DFT results

1. WS2 in P63/mmc: HSE06+D3 E_f -0.91 eV per atom; vs lab value: formation enthalpy -259.4 kJ/mol, or -0.8962 eV/atom (C7, 298.15 K)
2. Ti5Ge4 in Pnma, no. 62, compare: mixture: PBEsol V_PBEsol 15.61 Å³ per atom, PBEsol formation energy -0.766 eV per atom
3. Al3PtLu3Ge2 in P-62m, no. 189: r2SCAN crystal density 9.35 g/cm^3, decomposition energy ΔEd (compound minus competing phases) -31 meV per atom, energy of cohesion 5.08 eV per atom, total DOS at the Fermi energy 0.38 per eV per atom
4. Ti2W2C3 in R-3m: r2SCAN B0 300 GPa
5. Al3La2Si(110) slab in Pmm2, no. 25: r2SCAN surface energy 1.15 J m-2
6. Sc3Se in Pnma: r²SCAN+rVV10 E_f -0.91 eV per atom
7. Ni7Pr2 in R-3m, no. 166: r2SCAN E_f -0.23 eV per atom
8. BiAsSe3 in Pnma, no. 62: rev-vdW-DF2 net magnetization 0.00 μB/atom